{"formula": "trigonal HgZn3S4", "sg": "P3m1", "xc": "Stillinger-Weber (force field)", "lowest zone-centre optic mode frequency (negative when imaginary) [1/cm]": 45.29}